With PBEsol on HSE06 geometries, we obtain for the copper–zirconium complex (Cu_i–Zr_Si) in alpha-quartz SiO2 (No. 154) (charge +2, spin 1/2, about C1 symmetry, nucleus: Cu with 4 O at 1.88 to 2.28 Å, part of the defect and with the most spin) (remark: transition-metal guests' couplings missed their lab check; much of the isotropic part may be the PAW potential's error; the orbital term is left out, and may be large) an isotropic ⁶³Cu HFCC of 74.3 MHz.